Simulation summary

Q: What does HSE06 with independent particles give for CoMn2O4 [I41/amd]?
A: The Abbe value based on the HSE06 electronic structure is 15.9, the ε∞ (HSE06-IPA) is 4.39 and the α_HSE06(193 nm) is 59.31 per μm.

Task: estimate the HSE06 with independent particles result for MnSnF6 [R-3].
Answer: Abbe value based on the HSE06 electronic structure 55.6, ε∞ (HSE06-IPA) 1.97 and α_HSE06(193 nm) 5.55 per μm

Q: What does HSE06 with independent particles give for Cs3F7Mn [P4/mbm, No. 127]?
A: The Abbe value based on the HSE06 electronic structure is 51.1, the ε∞ (HSE06-IPA) is 2.38 and the α_HSE06(193 nm) is 15.92 per μm.

Task: estimate the HSE06 with independent particles result for ScGa3N4 [Cm].
Answer: Abbe value based on the HSE06 electronic structure 23.5, ε∞ (HSE06-IPA) 5.02 and α_HSE06(248 nm) 11.69 per μm

Task: estimate the HSE06 with independent particles result for F6NiV [R-3, No. 148].
Answer: Abbe value based on the HSE06 electronic structure 25.0, ε∞ (HSE06-IPA) 2.67 and α_HSE06(193 nm) 34.721 per μm

Task: estimate the HSE06 with independent particles result for GaO6Y3 [Cmc21, No. 36].
Answer: Abbe value based on the HSE06 electronic structure 48.9 and ε∞ (HSE06-IPA) 3.49

Q: What does HSE06 with independent particles give for kesterite-type Cu2S4SiZn?
A: The Abbe value based on the HSE06 electronic structure is 15.5, the ε∞ (HSE06-IPA) is 5.86 and the α_HSE06(248 nm) is 48.62 per μm.

Q: What does HSE06 with independent particles give for O20Sn9Ti [C2/m, No. 12]?
A: The Abbe value based on the HSE06 electronic structure is 31.8, the ε∞ (HSE06-IPA) is 3.79 and the α_HSE06(193 nm) is 28.48 per μm.

Task: estimate the HSE06 with independent particles result for pyrochlore Bi2O7Sn2 [Fd-3m, No. 227].
Answer: Abbe value based on the HSE06 electronic structure 23.6 and ε∞ (HSE06-IPA) 4.82

Task: estimate the HSE06 with independent particles result for K2VF5 [P4/mmm].
Answer: Abbe value based on the HSE06 electronic structure 74.7, ε∞ (HSE06-IPA) 1.97 and α_HSE06(193 nm) 0.67 per μm

Q: What does HSE06 with independent particles give for Al2O6Sr3 [I4/mmm, No. 139]?
A: The Abbe value based on the HSE06 electronic structure is 48.0, the ε∞ (HSE06-IPA) is 3.18 and the α_HSE06(193 nm) is 12.71 per μm.

Q: What does HSE06 with independent particles give for F6LiRb2Sc [Fm-3m, No. 225]?
A: The Abbe value based on the HSE06 electronic structure is 97.3, the ε∞ (HSE06-IPA) is 2.17 and the α_HSE06(193 nm) is 0 per μm.

Q: What does HSE06 with independent particles give for MnO3Zr [R3c, No. 161]?
A: The Abbe value based on the HSE06 electronic structure is 32.1, the ε∞ (HSE06-IPA) is 4.07 and the α_HSE06(193 nm) is 26.33 per μm.

Task: estimate the HSE06 with independent particles result for Cr2NaO8Rb3 [P-3m1, No. 164].
Answer: Abbe value based on the HSE06 electronic structure 21.3, ε∞ (HSE06-IPA) 3.31 and α_HSE06(193 nm) 50.31 per μm

Task: estimate the HSE06 with independent particles result for K3GaO3 [C2/m].
Answer: Abbe value based on the HSE06 electronic structure 37.0, ε∞ (HSE06-IPA) 2.65 and α_HSE06(193 nm) 14.29 per μm

Task: estimate the HSE06 with independent particles result for CrKO2 [R-3m, No. 166].
Answer: Abbe value based on the HSE06 electronic structure 34.0, ε∞ (HSE06-IPA) 3.73 and α_HSE06(193 nm) 35.82 per μm

Q: What does HSE06 with independent particles give for Cs2F6MoTl [Fm-3m, No. 225]?
A: The Abbe value based on the HSE06 electronic structure is 42.4, the ε∞ (HSE06-IPA) is 2.63 and the α_HSE06(193 nm) is 28.506 per μm.

Task: estimate the HSE06 with independent particles result for B2CrO6Y [R-3, No. 148].
Answer: Abbe value based on the HSE06 electronic structure 47.7, ε∞ (HSE06-IPA) 3.30 and α_HSE06(193 nm) 9.30 per μm

Q: What does HSE06 with independent particles give for elpasolite F6K2NaSc [Fm-3m, No. 225]?
A: The Abbe value based on the HSE06 electronic structure is 96.7, the ε∞ (HSE06-IPA) is 1.99 and the α_HSE06(193 nm) is 0 per μm.

Q: What does HSE06 with independent particles give for Cl6CrCs2Na [Fm-3m, No. 225]?
A: The Abbe value based on the HSE06 electronic structure is 29.1, the ε∞ (HSE06-IPA) is 2.99 and the α_HSE06(193 nm) is 63.10 per μm.

Task: estimate the HSE06 with independent particles result for BaO4Y2 [Pnma, No. 62].
Answer: Abbe value based on the HSE06 electronic structure 44.3, ε∞ (HSE06-IPA) 3.64 and α_HSE06(193 nm) 9.11 per μm

Q: What does HSE06 with independent particles give for LiO6RuSr3 [R-3c, No. 167]?
A: The Abbe value based on the HSE06 electronic structure is 8.9, the ε∞ (HSE06-IPA) is 4.31 and the α_HSE06(193 nm) is 42.12 per μm.